DFT results

CuSnO2, sheet, +1.6% uniaxial strain in its plane, at right angles to a shortest lattice vector by PBEsol → ΔE vs. the undeformed cell 1.430 meV per atom, in-plane uniaxial stress (+ tensile, − compressive) 0.937 N/m
Ba2ZrPbO6 (P4/mmm, tetragonal), +0.5% biaxial strain in the (110) plane by PET-OMat-S (machine-learned potential) → ΔE vs. the undeformed cell 0.620 meV per atom, direction-averaged in-plane stress σip (positive for tension) 1.256 GPa
CdHgSSe (R3m, rhombohedral), +2.4% uniaxial strain along [0001], other dimensions held by LDA → ΔE vs. the undeformed cell 4.299 meV per atom, axial stress under uniaxial loading (tensile positive) 2.181 GPa
zinc metavanadate (ZnV2O6) (C2/m, monoclinic), +2.4% biaxial strain in the (100) plane by SevenNet-0 (machine-learned potential) → ΔE vs. the undeformed cell 8.589 meV per atom, direction-averaged in-plane stress σip (positive for tension) 4.194 GPa
Ba2ZrSnO6 (P4/mmm), +1.5% biaxial strain in the (100) plane by rigid-ion Morse (force field) → ΔE vs. the undeformed cell 6.896 meV per atom, direction-averaged in-plane stress σip (positive for tension) 4.929 GPa
PbSi5C6 (P3m1, trigonal), +1.6% biaxial strain in the (10-10) plane by PET-MAD-S 1.6 (machine-learned potential) → ΔE vs. the undeformed cell 8.185 meV per atom, direction-averaged in-plane stress σip (positive for tension) 6.716 GPa
Ga2SeS (P-6m2), -1.6% uniaxial strain along [1-100] by MACE-MPA-0+D3(BJ) (machine-learned potential) → ΔE vs. the undeformed cell 1.809 meV per atom, axial stress under uniaxial loading (tensile positive) -1.549 GPa
Pb4C3Ge (P-4m2, tetragonal), -2% biaxial strain in the (001) plane by PBEsol (remark: doubtful) → ΔE vs. the undeformed cell 5.163 meV per atom
SnO, sheet, -1% biaxial strain in its plane by PBEsol → ΔE vs. the undeformed cell 1.884 meV per atom, avg. in-plane σ2D (tension > 0) -0.841 N/m
dicobalt germanide (Co2Ge) (Pnma, orthorhombic), +2% biaxial strain in the (010) plane by PET-OMat-S (machine-learned potential) → ΔE vs. the undeformed cell 7.661 meV per atom, direction-averaged in-plane stress σip (positive for tension) 5.008 GPa
wurtzite aluminum nitride (P6_3mc, hexagonal), +0.75% uniaxial strain along [11-20] by PBEsol → ΔE vs. the undeformed cell 0.550 meV per atom, axial stress under uniaxial loading (tensile positive) 2.332 GPa
B2 cobalt aluminide (Pm-3m, cubic), +1% biaxial strain in the (001) plane, other dimensions held by CHGNet 0.3.0 (machine-learned potential) → ΔE vs. the undeformed cell 2.609 meV per atom, direction-averaged in-plane stress σip (positive for tension) 3.651 GPa
ordered Cd0.6Zn0.4S (R3m, rhombohedral), -2% uniaxial strain along [11-20] by PET-OMat-S (machine-learned potential) → ΔE vs. the undeformed cell 1.804 meV per atom, axial stress under uniaxial loading (tensile positive) -1.221 GPa
In2GaAlO6 (P-6m2, hexagonal), +3% shear strain between [0001] and [11-20] by PW91 → ΔE vs. the undeformed cell 3.146 meV per atom, shear stress τ 2.848 GPa
Sn3SSe2 (Cmmm, orthorhombic), +1.2% shear strain between [100] and [001] by LDA → ΔE vs. the undeformed cell 0.236 meV per atom, shear stress τ 0.253 GPa
GaAlAsSb (P3m1, trigonal), -0.5% biaxial strain in the (0001) plane by rSCAN → ΔE vs. the undeformed cell 0.654 meV per atom, direction-averaged in-plane stress σip (positive for tension) -0.712 GPa
ordered Si0.5Ge2.5N4 (Pm, monoclinic), +1.5% shear strain between [010] and [001] by PET-OMat-S (machine-learned potential) → ΔE vs. the undeformed cell 0.626 meV per atom, shear stress τ 1.066 GPa
ordered Mg0.6Zn0.4O (C2/m, monoclinic), +3% uniaxial strain along [001] by SevenNet-l3i5 (machine-learned potential) → ΔE vs. the undeformed cell 6.786 meV per atom, axial stress under uniaxial loading (tensile positive) 7.506 GPa
TaSnTe4, isolated sheet, +1% biaxial strain in its plane by PET-OMAD-S (machine-learned potential) → ΔE vs. the undeformed cell 1.338 meV per atom, avg. in-plane σ2D (tension > 0) 0.458 N/m
Ru2PtNiGe4 (Pm, monoclinic), -1% uniaxial strain along [100] by MACE-MPA-0 (machine-learned potential) → ΔE vs. the undeformed cell 0.520 meV per atom, axial stress under uniaxial loading (tensile positive) -1.086 GPa
MnCoSb2As2 (Pm), +5.4% shear strain between [010] and [001] by MACE-MPA-0 (machine-learned potential) → ΔE vs. the undeformed cell 8.253 meV per atom, shear stress τ 2.647 GPa
WMoN2 (P-3m1), +0.8% biaxial strain in the (0001) plane by PET-OMat-S (machine-learned potential) → ΔE vs. the undeformed cell 2.660 meV per atom, direction-averaged in-plane stress σip (positive for tension) 5.185 GPa
zinc sulfide (ZnS) (P6_3mc, hexagonal), +1.6% biaxial strain in the (11-20) plane by PET-OMAD-S (machine-learned potential) → ΔE vs. the undeformed cell 4.121 meV per atom, direction-averaged in-plane stress σip (positive for tension) 2.158 GPa
1T-SnSe2 (P-3m1), +2% biaxial strain in the (0001) plane, other dimensions held by r²SCAN+rVV10 → ΔE vs. the undeformed cell 8.582 meV per atom, direction-averaged in-plane stress σip (positive for tension) 2.560 GPa
Co2AgPd (P-6m2), -1.6% uniaxial strain along [1-100] by EAM (force field) → ΔE vs. the undeformed cell 1.699 meV per atom, axial stress under uniaxial loading (tensile positive) -2.461 GPa
Mg5ZnO6 (C2/m), +1.5% biaxial strain in the (010) plane by PBE → ΔE vs. the undeformed cell 4.391 meV per atom, direction-averaged in-plane stress σip (positive for tension) 5.028 GPa
ordered InTe0.5Se0.5 (P-6m2, hexagonal), +4.5% biaxial strain in the (0001) plane by rev-vdW-DF2 → ΔE vs. the undeformed cell 23.40 meV per atom, direction-averaged in-plane stress σip (positive for tension) 2.336 GPa
IrCo2Al (Immm, orthorhombic), -1.5% uniaxial strain along [100], other dimensions held by MACE-MPA-0 (machine-learned potential) → ΔE vs. the undeformed cell 2.477 meV per atom, axial stress under uniaxial loading (tensile positive) -4.349 GPa
Zn6S3SeTe2 (P3m1, trigonal), +1.6% biaxial strain in the (0001) plane by Stillinger-Weber (force field) → ΔE vs. the undeformed cell 7.037 meV per atom, direction-averaged in-plane stress σip (positive for tension) 2.903 GPa
zinc-blende indium arsenide, -2.4% biaxial strain in the (001) plane, other dimensions held by PET-OMAD-S+D3(BJ) (machine-learned potential) → ΔE vs. the undeformed cell 13.10 meV per atom, direction-averaged in-plane stress σip (positive for tension) -3.420 GPa
ordered In0.25Ga0.75As (Amm2, orthorhombic), +4.5% biaxial strain in the (001) plane, other dimensions held by PBEsol → ΔE vs. the undeformed cell 38.64 meV per atom, direction-averaged in-plane stress σip (positive for tension) 5.284 GPa
GaI3O9 (P6_3, hexagonal), +1.2% biaxial strain in the (0001) plane by PBE → ΔE vs. the undeformed cell 0.621 meV per atom, direction-averaged in-plane stress σip (positive for tension) 0.697 GPa